1. ZnV3O7 in R-3: PBE+U magnetic moment per atom 0.0 Bohr magnetons per atom
2. germanium-I: PBE mean distance to the closest neighbouring atom 2.494 Å, a-axis lattice constant 5.758 Å, mean bond length between the Ge site and its 4 nearest neighbours 2.494 Å [experiment: a = 5.658 Å (diamond, table headed low temperature)]
3. Hf3ZrO8 in P-4m2: r2SCAN (remark: doubtful: it includes the strain energy of another functional's geometry) E_form -3.7 eV per atom
4. MnInAl in Fmmm, (010) biaxial strain, ε = -0.8%: PBEsol magnetic moment per atom 0.5 Bohr magnetons per atom